Simulation summary

GGA-PBE gives Cs3NO4 [Pmmn] a net magnetic moment of 0.0 μB/atom.

GGA-PBEsol predicts that Ba2ThAs2 [P-3m1] has a net magnetic moment of 0.0 μB/atom.

rev-vdW-DF2 gives K₂Tl₂OBr₂ [I4/mmm, no. 139] a net magnetic moment of 0.0 μB/atom.

r²SCAN predicts that Ni4SiP [P4/mmm] (remark: the magnetic order is undecided) has a net magnetic moment of 0.0 μB/atom.

r²SCAN predicts that ScOs3B4 [Cmcm] has a net magnetic moment of 0.0 μB/atom.

GGA-PBE gives LaTh₂SbO₄ [P4/mmm, no. 123] a net magnetic moment of 0.0 μB/atom.

r2SCAN+rVV10 gives La₄Lu [I4/m, no. 87] a net magnetic moment of 0.0 μB/atom.

r²SCAN gives YSnSbO₆ [P312, no. 149] a net magnetic moment of 0.0 μB/atom.

r2SCAN+rVV10 gives Y₂CuO₂I₃ [P2₁/m, no. 11] a net magnetic moment of 0.0 μB/atom.

r²SCAN gives NdMg₂ [Fd3̄m, no. 227] (remark: 4f moments left out) a net magnetic moment of 0.0 μB/atom.

r²SCAN gives NdVO4 [I41/amd] (remark: 4f moments left out) a net magnetic moment of 0.0 μB/atom.

r²SCAN gives NaLaBe₄N₄ [P4/mcc, no. 124] a net magnetic moment of 0.0 μB/atom.

r2SCAN+rVV10 predicts that CsSn₂BrCl₄ [I4/mcm, no. 140] has a net magnetic moment of 0.0 μB/atom.

r2SCAN+rVV10 predicts that Sc₂CBr₂ [P3m1, no. 156] has a net magnetic moment of 0.0 μB/atom.

BEEF-vdW gives TiFeSi [Ima2] (remark: the magnetic order is undecided) a net magnetic moment of 0.0 μB/atom.

r²SCAN gives LaNiAl₄ [Cmcm, no. 63] a net magnetic moment of 0.0 μB/atom.

r²SCAN gives PbPtS₂ [P4bm, no. 100] a net magnetic moment of 0.0 μB/atom.

r²SCAN gives delafossite YbAgO₂ (remark: the magnetic order is undecided) a net magnetic moment of 0.0 μB/atom.

r²SCAN gives TbIrSb [F4̄3m, no. 216] (remark: 4f moments left out) a net magnetic moment of 0.0 μB/atom.

r2SCAN+rVV10 predicts that TlLaTeSe [P3m1, no. 156] has a net magnetic moment of 0.0 μB/atom.

r2SCAN+rVV10 predicts that pyrochlore lead titanium oxide has a net magnetic moment of 0.0 μB/atom.

r²SCAN predicts that Pd₃TlH [Pm3̄m, no. 221] has a net magnetic moment of 0.0 μB/atom.

r²SCAN gives Ba₂CdAs₂ [Ibam, no. 72] a net magnetic moment of 0.0 μB/atom.

r²SCAN predicts that ZnSnAs2P12 [Pnma] has a net magnetic moment of 0.0 μB/atom.